We ran HSE06 on the Ga_{Zr}–Nb_{Zr} pair in monoclinic zirconium dioxide (charge +1, spin 1/2, about C1 symmetry, nucleus: Zr with 7 O at 2.04 to 2.27 Å, 2.27 Å from the atom with the most spin) (remark: a lower, rearranged state exists) and found that its quadrupolar coupling constant of ⁹¹Zr is -34.1 MHz, its asymmetry parameter η is 0.26, its net unpaired spin inside the atomic Voronoi polyhedron is -0.013 electrons, its PAW-sphere s spin population of the atom is -0.002 electrons, its local p-channel spin population (PAW-sphere projection) is -0.001 electrons and its N_d↑ − N_d↓ in the atom's PAW sphere is -0.009 electrons.